Simulation summary

Task: estimate the r2SCAN result for NiRhP [P4/nmm, no. 129].
Answer: states at the Fermi level per eV per atom of its element (Ni 3d) 0.12, states at the Fermi level per eV per atom of its element (Rh 4d) 0.12 and states at the Fermi level per eV per atom of its element (P 3p) 0.082

Q: What does r2SCAN give for Y3MgAlS7 [P6_3, no. 173]?
A: The electron effective mass is 1.70 m_e.

Task: estimate the r2SCAN+U+rVV10 result for C12H20N2NiO12 [P-1, no. 2].
Answer: magnetisation 0.059 T

Q: What does HSE06 give for TlPCl3 [P-1]?
A: The computed band gap is 2.04 eV.

Q: What does HSE06 give for ZrPtSn [P6_3mc, no. 186]?
A: The computed band gap with spin-orbit coupling is 0.00 eV.

Q: What does r2SCAN with spin–orbit coupling give for BaRh2O4 [Pmmn, no. 59]?
A: The valence spin splitting is 0.00 meV, the valence spin splitting coefficient α is 0.00 eV Å, the conduction spin splitting is 0.00 meV and the conduction spin splitting coefficient α is 0.00 eV Å.

Q: What does r2SCAN give for YIr2Ge2 [I4/mmm]?
A: The states at the Fermi level per eV per atom of its element (Y 4d) is 0.52, the states at the Fermi level per eV per atom of its element (Ir 5d) is 0.31, the states at the Fermi level per eV per atom of its element (Ge 4s) is 0.023 and the states at the Fermi level per eV per atom of its element (Ge 4p) is 0.17.

Task: estimate the r2SCAN+rVV10 result for C14H12ClNO2 [P-1, no. 2].
Answer: electron mass (at 4° from a) 5.1 m_e and electron mass (at 6° from the normal to the ac plane) 38 m_e

Task: estimate the r2SCAN result for LaPt4GaAl2 [R-3m].
Answer: interband ε2 (0.5 eV) 22, interband ε2 (0.75 eV) 44, interband ε2 (1 eV) 49, interband ε2 (1.25 eV) 34, interband ε2 (1.5 eV) 33 and interband ε2 (2 eV) 20

Task: estimate the r2SCAN result for MgMn6GaGe5 [Cm].
Answer: formation energy -0.14 eV/atom

Q: What does r2SCAN+rVV10 give for Cs4HTeBr [I4mm]?
A: The energy above hull is 59 meV/atom, the cohesive energy is 2.53 eV/atom, the density is 4.00 g/cm³ and the formation energy with spin-orbit coupling is -1.177 eV/atom.

Q: What does r2SCAN give for Y6SiS5 [C2/m, no. 12]?
A: The resistivity times mean free path along worst axis is 17.6 ×10⁻¹⁶ Ω m².